| formula | space group | case | method | remark | result |
|---|---|---|---|---|---|
| gas-phase ligand exchange Ti(CH3)2Cp2 + AlCl3 → Ti(CH3)Cp2Cl + Al(CH3)Cl2 | - | - | transition-state theory with Eckart tunneling on PW6B95-D3(BJ)//ωB97X-D3(BJ) | not checked against measurements; overstated, as the saddle lies below the reactants | log₁₀[k_∞(100 °C)/(cm³ molec⁻¹ s⁻¹)] -9.6; log₁₀[k_∞(200 °C)/(cm³ molec⁻¹ s⁻¹)] -9.6; log₁₀[k_∞(300 °C)/(cm³ molec⁻¹ s⁻¹)] -9.8; log₁₀[k_∞(400 °C)/(cm³ molec⁻¹ s⁻¹)] -10.4 |
| a-In–Ga–Zn–O with cation ratio In:Ga:Zn = 3:1:2 | - | O atom (neighbours Zn at 1.99 Å (which has 4 O), In at 2.14 Å (6 O), In at 2.23 Å (6 O), In at 2.25 Å (5 O)), non-defective cell, melt-quench realization 5, spectrum broadened by 1 eV, photon energies calibrated using the experimental ZnO peak | LAK with a full core hole on r2SCAN geometries | such values missed their lab check; a learned potential made the glass | oxygen K-edge XAS onset (0.25 Mb cross-section threshold) 531.54 eV; E_centroid (O K-edge XAS, 528–548 eV) 538.48 eV; location of the 1st of 3 maxima in the O K-edge absorption cross-section 533.1 eV; E_peak (O K-edge XAS, 2nd of 3 peaks) 538.0 eV; O K-edge photoabsorption peak location (no. 3 of 3) 546.5 eV |
| a single Pt adatom on monolayer MoSe2 | - | - | r2SCAN+rVV10 | - | minimum adatom–Se distance in the ground-state adsorption geometry 2.39 Å; adatom height at the lowest-energy site, relative to the outermost atom of the clean surface 1.22 Å; Bader charge at the most stable site -0.13 e; magnitude of the Hirshfeld atomic spin population N↑ − N↓ of the adatom at the minimum-energy site 0.00 Bohr magnetons |
| tetragonal strontium titanium trioxide | - | Mo(Ti) center, μ_tot(q = +2) = 0 μB, μ_tot(q = +1) = 1 μB | DD-r2SCAN | depends on the cell's size; may include a distortion of the host itself; such values missed their lab check | reorganisation energy λ for q = +2, starting at the q = +1 equilibrium geometry 0.99 eV; HR factor, q = +2, starting at the q = +1 geometry 23; effective phonon energy ħΩ in charge state +2, along the +2/+1 configuration coordinate 35 meV; reorganisation energy λ for q = +1, starting at the q = +2 equilibrium geometry 0.94 eV; HR factor, q = +1, starting at the q = +2 geometry 21; effective phonon energy ħΩ in charge state +1, along the +2/+1 configuration coordinate 37 meV |
| a-In–Ga–Zn–O with cation ratio In:Ga:Zn = 1:4:1 | - | In atom (bonded to 5 O; 2.67 Å from the defect) at interstitial H (charge +1; as a hydroxyl; nearest metals Zn at 2.4 Å, Ga at 2.5 Å, Ga at 2.5 Å, In at 2.7 Å and In at 2.8 Å) | DFT-r2SCAN | not checked against measurements; a learned potential made the glass; without the cell's charged background, about 0.2 eV higher per unit of positive charge; with the core hole its sign may differ | initial-state In 1s binding energy relative to the average for indium in the defect-free film 0.06 eV; initial-state In 1s core-level shift (CLS) from the same atom's binding energy in the pristine structure 0.37 eV |
| shorted capacitor of wurtzite Al0.67Sc0.33N (0001) on Pt(111) and under Ti(0001) | - | 8 cation planes thick, ordered alloy with zigzag chains of the rarer cation, fcc Pt and hcp Ti strained to fit the film, single domain, polarized away from the top interface | PBEsol on r2SCAN+rVV10 geometries | not checked against measurements; an electrode reconstructed; an interface reacted | out-of-plane electric field E_film (negative if opposed to the polarization P) 6.1 MV/cm |
| amorphous Al2O3 on amorphous InGaZn4O7 | - | O atom (bonded to 1 O at 1.45 Å and 2 Al at 1.93 to 1.99 Å; 2.8 Å from the defect's centre; 2.2 Å into the amorphous Al2O3 from the interface) at interstitial O (charge 0; 1.4 Å into the amorphous Al2O3 from the interface) in a stack | DFT-HSE06 | one small model of the interface; includes a wider rearrangement of the stack; atoms move off their sites | ground-state intrinsic atomic orbital (IAO) charge on the oxygen atom -0.42 e |
| diamond cubic elemental silicon | No. 227 | Au(Si)–Sn(Si) complex, charge 0, spin 1/2, about Cs symmetry, nucleus: Si with 4 Si at 2.36 Å, 3.82 Å from the atom with the most spin, mean of 2 alike | DFT-HSE06 | - | net unpaired spin inside the atomic Voronoi polyhedron 0.032 electrons; net s-electron spin within the atom's projector augmented-wave sphere 0.003 electrons; net p-electron spin within the atom's projector augmented-wave sphere 0.013 electrons; N_d↑ − N_d↓ in the atom's PAW sphere 0.001 electrons |
| monoclinic ZrO2 | P21/c | Ca on Zr's site next to a vacancy of O, charge 0, on the O site with 3 Zr at 2.05 to 2.16 Å, atom: O with 2 Zr at 1.98 to 2.08 Å and 1 Ca at 2.20 Å, 2.2 Å from the defect | PBEsol ΔSCF on r2SCAN geometries | such values missed their lab check | ΔE_B(O 1s) relative to the same site in the perfect lattice -0.53 eV; O 1s core-level shift with respect to the site-averaged pristine bulk value -0.75 eV |
| hydroxylated α-Al2O3(0001) with a bridging OH density of 15.3 nm⁻² | - | band of the Al-O stretch of OH bonded to two Al and Hf (one mode per cell) at the reacting site before the step O-HfCl3* + H2O → O-HfCl2(OH)* + HCl (earlier: HfCl4 binds at O-H and loses Cl as HCl), cell area 1.4 nm² | r2SCAN+rVV10 | - | ⟨d⟩ of the stretching bonds 1.861 Å; Cartesian interatomic force constant along the bond 7.0 eV/Å² |
| thermal atomic layer deposition of Rh on Rh(211) using (MeCp)Rh(chd) followed by H2O | - | doses: 10 Pa for 2 s then 100 Pa for 10 s, with 5 s purges, chd: 1,3-cyclohexadiene | a mean-field microkinetic model on rev-vdW-DF2 (worse than guessing on published processes) | this model missed its lab check; every site acts as a step edge in the model; the precursor already loosens a ligand as it lands; the model has no sink for the precursor's carbon, so any that stays limits growth; no sign that the precursor is stable; rests on which adsorbates are assumed to crowd each other; the precursor may go on decomposing, so the real window may end far lower; the film may be impure; by-products leave only because the model's crowding weakens their binding; the window has gaps; near this end, growth that counts as self-limited may still rise with the dose | highest temperature of the ALD window, scanned from 50 to 400 °C 400 °C |
| the third intermediate in the aqueous cleavage of the Si-O bond of SiF3-OTi(OH)3 (a cluster model of a silicate of Ti) by OH⁻ | - | 3 further explicit waters, etchant at 1 mol/L, associative path; at this point: adduct | B3LYP-D4/C-PCM | - | internuclear distance of the scissile Si–O bond to the leaving group 1.805 Å |
| unpassivated IrO2(110) surface | - | etch step *OH + *OH → *O + H2O(g) (H2O forming from OH and a neighbouring OH; once the site has reacted with 2 HBr), 1.20 nm² surface cell | r2SCAN+rVV10 | not checked against measurements; a structure isn't fully relaxed; the initial surface may have a lower form | ΔE_rxn (to separated products) 3.79 eV |
| breaking of the Si-N bond of the SiN_x model cluster SiF3-NHSiH3 by the H3PO4/H3O⁺ pair in water | - | associative route in 1 M pre-associated etchant with 3 extra explicit solvent waters | ωB97M-V/C-PCM//B3LYP-D4 | this method missed its lab check; in ωB97M-V/SMD it lies below a neighboring minimum, so is no barrier from that side | relative Gibbs energy of TS1 (Si-O formation, 25 °C, separated reactants taken as zero) 47.0 kJ/mol |
| stibnite diantimony trisulfide | No. 62 | Ge(Sb) center, Wyckoff position 4c, coordinated by 5 S at an average distance of 2.70 Å | G₀W₀@r2SCAN + r2SCAN+rVV10 relaxation energies | not converged with the cell's size; not checked against measurements | (+1/-1) defect level above the top of the valence band 0.71 eV |
| La-substituted cubic SrTiO3 (Pm-3m) ([La] = 6.2×10²⁰ cm⁻³, 3.7% of Sr sites) | - | without spin-orbit coupling, periodic arrangement of neutral dopant atoms, undoped bulk r2SCAN cell dimensions | TASK on r2SCAN geometries | not checked against measurements; forms that distort the whole host were lower | E_F − E_C (undoped host with the same number of electrons in jellium) 0.103 eV |
| a-GaZnO (Ga:Zn = 5:1) | - | Ga atom (bonded to 5 O at 1.89 to 2.01 Å), quenched sample no. 4, free of defects | DFT-r2SCAN | such values missed their lab check; a learned potential made the glass | ⁷¹Ga quadrupole coupling constant (C_Q) -16.7 MHz; quadrupole asymmetry parameter η 0.57 |
| Ir(Me-amd)(CO) adsorbed on Si-terminated IrSi(011) (axes b < a < c) precovered with 15.3 Si per nm² | - | 1.57 nm² cell, Me-amd: N,N'-dimethylacetamidinate | rev-vdW-DF2 | the surface itself rearranges; the layer is metastable | intramolecular C–O bond length of the adsorbed species 1.16 Å |
| homogeneous gas-phase protolytic reaction between MoO2Br2 and PH3 producing MoO2(PH2)Br and HBr | - | - | transition-state theory with Eckart tunneling on ωB97M-V//ωB97X-D3(BJ) | this method missed its lab check on rates | log₁₀[k_∞(100 °C)/(cm³ molec⁻¹ s⁻¹)] -30.8; log₁₀[k_∞(200 °C)/(cm³ molec⁻¹ s⁻¹)] -27.0; log₁₀[k_∞(300 °C)/(cm³ molec⁻¹ s⁻¹)] -24.6; log₁₀[k_∞(400 °C)/(cm³ molec⁻¹ s⁻¹)] -22.8 |
| In2O3 (amorphous) | - | O atom (neighbours In at 2.03 Å (which has 5 O), In at 2.05 Å (5 O), In at 2.09 Å (6 O)), non-defective cell, melt-quench realization 5, spectrum broadened by 1 eV, photon energies calibrated using the experimental ZnO peak | LAK with a full core hole on r2SCAN geometries | such values missed their lab check; a learned potential made the glass | oxygen K-edge XAS onset (0.25 Mb cross-section threshold) 531.43 eV; E_centroid (O K-edge XAS, 528–548 eV) 538.36 eV; location of the 1st of 2 maxima in the O K-edge absorption cross-section 533.3 eV; E_peak (O K-edge XAS, 2nd of 2 peaks) 536.1 eV |
| cubic yttrium sesquioxide | No. 206 | Cu(Y) center, charge -1, spin 1/2, on the Y site with 6 O at a mean 2.28 Å, about C1 symmetry, nucleus: Y with 6 O at 2.24 to 2.37 Å, 3.33 Å from the atom with the most spin | DD-PBE0 on HSE06 geometries | hardly checked against measurements for such a metal; the isotropic part lacks core polarization | A_iso(⁸⁹Y) 1.05 MHz; anisotropic ⁸⁹Y hyperfine parameter b (A∥ = a + 2b) -0.16 MHz |
| added nitrogen atom in amorphous W4N | - | single-cell result, most stable binding site, local environment W 2.03, 2.03, 2.04, 2.23, 2.31 Å | DFT-r2SCAN | a learned potential made the glass | AIM charge of N -1.48 e; approximate partial atomic volume of nitrogen 6.8 Å³; largest single-atom displacement in the host matrix (species: N) 1.31 Å |
| CH3CH2I* dissociating to CH3CHI* + H* on Ir(111) at 2.5 Me-amd/nm² | - | 1.61 nm² cell, Me-amd: N,N'-dimethylacetamidinate | RPBE//rev-vdW-DF2 | - | activation barrier for the back reaction starting from separately adsorbed products 1.11 eV |
| a single Nb adatom on Pd(111) | - | - | DFT-PBEsol | the same calculation in r2SCAN+rVV10 missed its lab check on barriers | lowest-barrier direction's hop activation energy 0.106 eV |
| beta-Si3N4 | P63/m | Ag on Si's site, charge 0, spin 3/2, about Cs symmetry, nucleus: N with 2 Si at 1.67 to 1.68 Å and 1 Ag at 2.01 Å, 3.35 Å from the atom with the most spin, mean of 2 alike | r2SCAN on HSE06 geometries | - | C_Q(¹⁴N) -1.96 MHz; net unpaired spin inside the atomic Voronoi polyhedron 0.298 electrons |
| freestanding (-111)-oriented monoclinic ZrO2 (P21/c) thin film with a thickness of 6 cation layers | - | with 2 H2O taken up on each face, doped with 1 Ti for Zr per 44 Å² cell, dopants in the second cation layer | r2SCAN+rVV10 | not checked against measurements; sensitive to the arrangement of H | doping-induced change in the vacuum level difference (dopant-side surface minus opposite surface) 0.19 eV |
| transition state of the gas-phase silylation Pt(CH3)2(cod) + SiH2Cl2 → Pt(SiHCl2)(CH3)(cod) + CH4 | - | singlet path, step 2 of 2; cod: 1,5-cyclooctadiene | ωB97X-D3(BJ) | - | d(H–C) for the bond formed by the reaction 1.58 Å; hydrogen-carbon bond order from Mayer analysis for the bond that the reaction forms 0.38 |
| 2H-molybdenum(IV) telluride | No. 194 | Ag(i) center, using elemental reference phases for the atomic chemical potentials | DFT-HSE06 | a lower state may be missing; not checked against measurements | formation energy (E_F = E_g/2) 1.37 eV; thermodynamically stable charge state at E_F = E_VBM + E_g/2 1 e; defect formation energy of the +1 charge state for E_F at the valence band edge 0.77 eV; defect formation energy of the 0 charge state for E_F at the valence band edge 1.82 eV |
| cubic boron monoarsenide | No. 216 | Ti(B) center, μ_tot(q = +1) = 0 μB, μ_tot(q = 0) = 1 μB, q = +1 in a metastable atomic configuration | HISS | such values missed their lab check | PL FWHM (0 K, electron capture, initial charge +1) 0.09 eV; emission linewidth at 0 K for hole capture by the 0 charge state 0.09 eV |
| a-InZnO (In:Zn = 5:1) | - | In atom (neighbours O at 2.03, 2.18, 2.22, 2.24, 2.24 and 2.32 Å; nearest metal In at 3.19 Å; 2.56 Å from the defect) at interstitial H (charge +1; as a hydroxyl; nearest metals Zn at 2.5 Å, In at 2.6 Å, In at 2.7 Å, In at 2.9 Å and In at 3.1 Å) | r2SCAN ΔSCF | not checked against measurements; a learned potential made the glass; without the cell's charged background, about 0.2 eV higher per unit of positive charge | In 3d BE shift vs. mean In BE of the defect-free film -0.18 eV |
| a-In–Ga–Zn–O with cation ratio In:Ga:Zn = 5:1:6 | - | Zn atom (with a share of the trapped electrons; neighbours O at 1.93, 2.02 and 2.14 Å; nearest metal Zn at 2.36 Å; 4.3 Å from the defect) at interstitial H (charge -1; as a hydroxyl; nearest metals Zn at 2.3 Å, In at 2.5 Å, Ga at 2.8 Å, In at 3.0 Å and Zn at 3.2 Å) | HSE06 on r2SCAN geometries | such values missed their lab check; a learned potential made the glass; it may ionize in a larger cell; metals trap two of the electrons, and in HSE06 such forms are almost never as stable as charge +1; includes a lasting rearrangement of the glass | ⁶⁷Zn NQCC (C_Q) -21.8 MHz; quadrupole asymmetry parameter η 0.82 |
| wurtzite gallium mononitride | - | Al(Ga)–Ca(Ga) complex, charge 0, spin 1/2, about C1 symmetry, nucleus: N with 3 Ga at 1.96 to 1.98 Å and 1 Ca at 2.26 Å, with the most spin | DFT-HSE06 | - | net p-electron spin within the atom's projector augmented-wave sphere 0.505 electrons |